compound & space group & measured & functional & result \\
\hline
Hg2TaS2 & R-3m & - & vdW-DF-cx & density 10.04 g/cm³; energy above competing phases 18 meV/atom; states at Fermi level 0.60 per eV per atom \\
InSnCl$_{3}$ & Pnma, No. 62 & - & r2SCAN+rVV10 & density 4.04 g/cm³; energy above competing phases 50 meV/atom; cohesive energy 3.13 eV/atom \\
NiPo$_{2}$ & P$\bar{3}$m1, No. 164 & - & r2SCAN+rVV10 & density 10.46 g/cm³; energy above competing phases -48 meV/atom; cohesive energy 3.36 eV/atom; states at Fermi level 0.56 per eV per atom \\
IrSbAs & P2$_{1}$/c, No. 14 & density = 11.04 g/cm³ (arsenopyrite, 298 K) & DFT (r2SCAN) & density 10.81 g/cm³; energy above competing phases -30 meV/atom; cohesive energy 4.70 eV/atom \\
Mo6ReTc & P4/mmm & - & DFT (r2SCAN) & density 11.62 g/cm³; cohesive energy 5.92 eV/atom; states at Fermi level 0.932 per eV per atom \\
Ti$_{6}$BePb$_{2}$ & P$\bar{6}$2m, No. 189 & - & DFT (r2SCAN) & density 7.24 g/cm³; cohesive energy 4.31 eV/atom; states at Fermi level 0.596 per eV per atom \\
TlTaF6 & R-3 & - & DFT (r2SCAN) & density 5.32 g/cm³; cohesive energy 5.10 eV/atom \\
Sc$_{2}$PtAg & Fm$\bar{3}$m, No. 225 & - & DFT (PBEsol) & density 8.99 g/cm³; states at Fermi level 0.70 per eV per atom \\
Mg$_{2}$Pd$_{4}$SnSi & P4/mmm, No. 123 & - & DFT (r2SCAN) & density 8.29 g/cm³; energy above competing phases 45 meV/atom; cohesive energy 4.10 eV/atom; states at Fermi level 0.36 per eV per atom \\
SnBaLi$_{2}$Se$_{4}$ & I-42m & - & r2SCAN+rVV10 & density 4.53 g/cm³; energy above competing phases -35 meV/atom; cohesive energy 3.82 eV/atom \\
LiCaGe$_{2}$ & Pnma, No. 62 & - & DFT (PBEsol) & density 3.91 g/cm³; states at Fermi level 0.33 per eV per atom \\
Sc$_{2}$BNH & R$\bar{3}$m, No. 166 & - & DFT (PBE) & density 3.75 g/cm³; energy above competing phases 21 meV/atom; cohesive energy 5.60 eV/atom; states at Fermi level 0.32 per eV per atom \\